{"formula": "BaSrMgS2I2", "sg": "Cmcm", "xc": "vdW-DF-cx", "remark": "doubtful: it includes the strain energy of another functional's geometry", "energy relative to the ordered I4mm structure [meV per atom]": 2.181}